Simulation summary

According to r²SCAN, a Ta interstitial defect (Taᵢ) in MoN (space group Pnma) (remark: not checked against measurements; the perfect host can distort, which makes this less sure; it pushes an atom of Mo off its site) has a solution energy of Ta relative to bulk Ta of 7.00 eV.

According to optB86b-vdW on r²SCAN geometries, Os-site Ru (RuOs) in OsAl (space group Pm3̄m) (rich limits from the elemental reference phases or the onset of spontaneous vacancy formation, neglecting secondary compound phases) (remark: not checked against measurements) has a heat of solution of bulk ruthenium at the Os-rich limit of -0.51 eV and a heat of solution of bulk ruthenium at the Al-rich limit of -1.25 eV.

According to r²SCAN+rVV10 on rescaled r²SCAN geometries, nitrogen trapped by the boron vacancy in TiB₂ (space group P6/mmm) (3 B in the N coordination shell, counting B vacancy formation relative to pure B, N supplied by NH₃ with loss of H₂) (remark: not checked against measurements) has a solution energy without ZPE correction of 3.87 eV and a ΔE_sol (with r2SCAN ZPE correction) of 3.44 eV.

At the r²SCAN level, Na on Ti's site in Ti2N (space group P42/mnm) (rich limits set by the pure elements or spontaneous vacancies, ignoring other compounds) (remark: not checked against measurements) shows a heat of solution of bulk sodium at the Ti-rich limit of 3.72 eV and a heat of solution of bulk sodium at the N-rich limit of 1.52 eV.

According to RPBE on rescaled r²SCAN geometries, interstitial C in W (space group Pm-3n) (most stable site, C next to 5 W, C taken from CH4 with release of H2) (remark: the same calculation in r2SCAN missed its lab check on heats of solution) has a solution energy without ZPE correction of 3.20 eV and a ΔE_sol (with r2SCAN ZPE correction) of 2.67 eV.

According to r²SCAN, carbon trapped by the molybdenum vacancy in Mo₃Si (space group Pm3̄n) (C coordinated by 1 Si and 5 Mo, vacancy formation energy included, C from CH₄ releasing H₂, removed Mo referenced to elemental Mo) (remark: not checked against measurements) has a solution energy without ZPE correction of 4.94 eV and a dissolution energy including zero-point vibrational energy of 4.34 eV.

According to HSE06 on r²SCAN geometries, a single Bi atom inserted into an amorphous SiN:H network with 20 at.% H (q = -1, EF = Eg/2 above the VBM, average of the lowest-energy sites of all cells) (remark: not checked against measurements; the glass is a bond-switching model; the guest binds to a flaw of the glass in some cells) has a solution energy relative to an isolated Bi atom of 0.14 eV.

At the optB86b-vdW on r²SCAN geometries level, Ta on Si's site in TiSi2 (space group Cmcm) (the lowest of the inequivalent sites) (remark: not checked against measurements) shows a solution energy of Ta relative to bulk Ta and bulk Si of 1.22 eV.

According to r²SCAN+rVV10, one HF molecule in Si-rich a-SiN:H with 13 at.% H (Si₅₂N₅₆H₁₆ model) (most stable location in one simulation box, center-to-nearest-atom distance in undisturbed glass: 1.1 Å, shortest contact: H···N 1.57 Å) (remark: not checked against measurements; the glass is a bond-switching model; for the intact gas, which may also react with the glass) has an E_sol (vs. free gas, < 0 if bound) of -0.67 eV and a ZPE term in the dissolution energy of 0.06 eV.

According to RPBE on r²SCAN geometries, an Au interstitial defect (Auᵢ) in HfC (space group Fm3̄m) (remark: not checked against measurements; it pushes an atom of C off its site) has a solution energy of Au relative to bulk Au of 7.49 eV.

At the r²SCAN+rVV10 on r²SCAN geometries level, an excess Ga atom in non-crystalline Zn₂SiO₄ (q = +1, EF = Eg/2 above the VBM, average of the lowest-energy sites of all cells) (remark: not checked against measurements; a learned potential made the glass) shows a solution energy referenced to bulk Ga of -0.98 eV and a solution energy relative to an isolated Ga atom of -4.01 eV.

According to RPBE on r²SCAN geometries, Rh-site Cu (CuRh) in RhSi (space group Pnma) (remark: not checked against measurements) has a solution energy of Cu relative to bulk Cu and bulk Rh of 1.55 eV.

At the r²SCAN level, phosphorus trapped by the silicon vacancy in WSi₂ (space group I4/mmm) (P adjacent to 5 W and 9 Si, including the cost of creating the Si vacancy, relative to gas-phase P2 and pure silicon) (remark: not checked against measurements; vacancy energies converge slowly with the cell's size in this crystal) shows a solution energy without ZPE correction of -0.51 eV and a dissolution energy including zero-point vibrational energy of -0.47 eV.

At the RPBE on r²SCAN geometries level, an excess Ru atom in non-crystalline W₂N (geometry-optimized from the largest cavities, site average) (remark: not checked against measurements; a learned potential made the glass; an estimate, as the glass settled further at some sites) shows a solution energy referenced to bulk Ru of 0.44 eV.

According to RPBE on r²SCAN geometries, Nb-site Zr (ZrNb) in Nb₄N₃ (space group I4/mmm) (energetically preferred site among the inequivalent ones) (remark: not checked against measurements) has a solution energy of Zr relative to bulk Zr and bulk Nb of -1.05 eV.

At the PBEsol on r²SCAN geometries level, interstitial K in WN (space group Pm-3m) (remark: not checked against measurements) shows a solution energy of K relative to bulk K of 5.71 eV.